Calculated properties

crystal; space group; case; theory; remark; result
DyLi3Sb2; #164; (01-11) surface, outermost layer half a plane of Li, subsurface Li and Sb; r2SCAN; -; mean tensile surface stress (τ11 + τ22)/2 0.5 N/m
Sc3AsP2; #164; (10-10) surface, outermost layer Sc (out of ScP), subsurface P (out of ScP) and ScAs; r2SCAN; -; shift of the outer Sc atoms toward the vacuum, relative to the slab midplane -0.47 Å
zircon-type hafnium orthosilicate; -; O vacancy paired with a Si-on-Hf antisite; HSE06; -; "binding energy (Si_Hf^{0} + V_O^{+2} → (Si_Hf-V_O)^{+2}, positive means attraction) 1.31 eV; binding energy (Si_Hf^{0} + V_O^{0} → (Si_Hf-V_O)^{0}, positive means attraction) 0.43 eV; binding energy (Si_Hf^{-1} + V_O^{0} → (Si_Hf-V_O)^{-1}, positive means attraction) 0.78 eV; binding energy (Si_Hf^{-2} + V_O^{0} → (Si_Hf-V_O)^{-2}, positive means attraction) 0.99 eV"
Pt5Pd2Zr; #139; (114) surface, outermost layer Pt5Pd2Zr, subsurface Pt5Pd2Zr; r2SCAN; -; work function Φ 5.13 eV
cubic indium(III) phosphide; #216; substitutional Mo impurity at the In site; r²SCAN+rVV10 with HSE06 band edges; -; "(0/+1) charge transition level above the VBM 1.03 eV; (0/+1) charge transition level below the CBM 0.39 eV; (-1/0) charge transition level above the VBM 1.39 eV; (-1/0) charge transition level below the CBM 0.02 eV"
half-Heusler titanium cobalt antimonide; #216; (111) surface, outermost layer Ti, subsurface Co, from the bulk band edges; r2SCAN; -; valence band maximum below the vacuum level 4.03 eV
fergusonite lanthanum niobate; -; native Nb interstitial; r²SCAN with HSE06 band edges; -; "no. of unpaired electrons for defect charge +5 0.00; no. of unpaired electrons for defect charge +4 1; no. of unpaired electrons for defect charge +3 0.00; no. of unpaired electrons for defect charge +2 1; no. of unpaired electrons for defect charge +1 0.00; no. of unpaired electrons for defect charge 0 1"
Ba5TeSe4; #71; (010) surface, outermost layer Ba5TeSe4, subsurface Ba5TeSe4; r²SCAN+rVV10; -; "shift of the outer Se atoms toward the vacuum, relative to the slab midplane -0.09 Å; shift of the outer Te atoms toward the vacuum, relative to the slab midplane 0.19 Å"
zinc-blende ZnSe; F-43m; vacancy of Zn next to a vacancy of Zn; HSE06; "v_Zn–v_Zn(0) can rearrange into a lower defect; the host may rearrange around v_Zn–v_Zn(0); v_Zn–v_Zn can rearrange into a lower defect"; net spin moment at charge 0 0 μB
La2ZnPtO6; P21/c; Pt on La's site; r²SCAN with HSE06 band edges; further charges may be stable; "no-phonon line energy for electron trapping by the defect in charge state +1 1.89 eV; reorganization energy for electron capture by the q = +1 defect 1.20 eV; mean phonon energy of the q → q − 1 electron-capture transition with q = +1 32 meV; Huang–Rhys factor S (lower bound, electron capture, q = +1) 37.4; classical barrier height Eb for radiationless electron capture at defect charge +1 0.10 eV; peak emission energy Eem for electron capture at charge +1 (if radiative) 0.68 eV"
wurtzite AlN; P63mc; B on Al's site next to B on Al's site; PBE0; -; "binding energy (B_Al^{0} + B_Al^{+1} → (B_Al-B_Al)^{+1}, positive means attraction) 0.68 eV; binding energy (B_Al^{0} + B_Al^{0} → (B_Al-B_Al)^{0}, positive means attraction) -0.11 eV"
LiTbO2; Pnma; (011) surface, ending in O over Li; r2SCAN; 4f levels left out; "energy of filled surface states above the top of the valence band 0.51 eV; E_CBM − ESS (lowest unoccupied surface state) 1.02 eV; mean tensile surface stress (τ11 + τ22)/2 0.6 N/m"
Ag4Mg2Ba; #139; (100) surface, outermost layer 2 Ag, subsurface BaMg2; r2SCAN; -; work function Φ 3.80 eV
KErO2; R-3m; Co on Er's site; r²SCAN with HSE06 band edges; further charges may be stable; full width at half maximum of the emission band at 300 K for electron capture at charge 0 0.68 eV
CuAgGeSe3; #9; Cu vacancy, in the growth that favours it most; r²SCAN with HSE06 band edges; -; "E_f(q = 0, EF = E_VBM) 0.46 eV; E_f(q = -1, EF = E_VBM) 0.62 eV"
Y4C3; #220; (100) surface, outermost layer half a plane of C, subsurface 2 Y; r2SCAN; -; surface energy 1.38 J/m^2
bismuth nickel manganese oxide (Bi2NiMnO6); #14; (10-1) surface, outermost layer half a plane of O, subsurface half a plane of O, O, Bi2NiMn, O, 2 O, 2 O and O; r²SCAN+U; -; "μ_loc (topmost Ni atoms) 1.57 μB; μ_loc (topmost Mn atoms) 2.59 μB"
Sc2Se2S; #12; Se-on-S antisite, in the growth that favours it most; r²SCAN with HSE06 band edges; -; E_f(q = 0, EF = E_VBM) -0.01 eV
Nb3S4; #176; interstitial S (S_i) diffusion, path: the easiest; r²SCAN on a learned potential's paths; -; barrier height for migration 0.70 eV
SrNiSe2O8; #148; (10-14) surface, outermost layer O, subsurface O and O, from the bulk band edges; HSE06; -; electron affinity 3.72 eV
Cd0.938Ti0.062S; #186; random mixed crystal; r²SCAN+rVV10; -; enthalpy of formation -0.80 eV/atom
MoTa2O6; #12; (100) surface, outermost layer Mo, subsurface O, from the bulk band edges; HSE06; -; valence band maximum below the vacuum level 4.66 eV
Ba3S4I2; #15; (001) surface, outermost layer half a plane of S, subsurface I, S, 3 Ba, S, I and 2 S, from the bulk band edges; HSE06; -; valence band maximum below the vacuum level 6.39 eV
Cu4RbSe3; #123; -; r2SCAN; -; enthalpy of formation -0.45 eV/atom